glassy InGaZnO₄, O atom (bonded to 1 Ga and 3 Zn; 3.97 Å from the defect) at interstitial H (charge +1; as a hydroxyl; nearest metals Zn at 2.4 Å, Zn at 2.5 Å, Zn at 2.5 Å, In at 2.7 Å and Ga at 2.9 Å); r²SCAN (remark: such values missed their lab check; a learned potential made the glass); oxygen-17 quadrupolar coupling C_Q -2.44 MHz; EFG asymmetry parameter η 0.56